When Mn on Ti's site in anatase TiO2 (I41/amd) (charge 0, spin 3/2, about D2d symmetry) is calculated with PBEsol on HSE06 geometries, the net spin on all the Mn atoms is 2.65 electrons, the net spin on all the O atoms is 0.24 electrons and the net spin on all the Ti atoms is 0.12 electrons.